crystal & symmetry & system & theory & near-Fermi-level density of states (DOS, window half-width ≈ 0.4 eV) [states/eV per atom] \\
\hline
UCo$_2$Ni$_2$In & No. 115 & - & LDA & 1.299 \\
Ta$_4$ReTe$_{10}$ & No. 8 & -2% equibiaxial strain in (001) & LDA & 0.528 \\